Simulation summary

A (110)-oriented film of indium antimonide (InSb) (thickness ≈ 12 Å, As substituted for the outermost Sb) was studied in PBE+D3(BJ), where its ionization potential equals 4.55 eV.

An atomically thin sheet of GeSb$_{2}$SeTe$_{3}$ [R3m, rhombohedral] (number of layers: 1) was studied in r2SCAN meta-GGA, where its ionization potential equals 5.19 eV.

An atomically thin sheet of silver aluminum chloride (AgAlCl$_{4}$) [C2/m, monoclinic] (thickness of 2 layers) was studied in DFT-LDA, where its ionization potential equals 6.61 eV.

Within PBE+D3(BJ), an atomically thin sheet of sodium lithium niobium bromide (NaLiNb$_{2}$Br$_{12}$) [Pc, monoclinic] (number of layers: 1) is found to have an ionization potential of 6.69 eV.